Calculated properties

[PBE] magnesium silicon arsenide, (11-20) surface slab, with a thickness of about 10 Å, orientation given in the ordered crystal's own axes: calculated energy gap = 0.4 eV
[LDA] (001)-oriented monoclinic ordered Ge0.4Si0.6 surface (No. 12), 10.6 Å thick hydrogen-passivated film: electron affinity = 3.5 eV
[LDA] rhombohedral YInSSe2 (No. 160), freestanding sheet, layer count 2 (remark: doubtful): ionisation energy = 7.1 eV
[RPBE] (11-20)-oriented trigonal GeSiCSn surface (No. 156), film thickness 5.6 Å: workfunction = 4.8 eV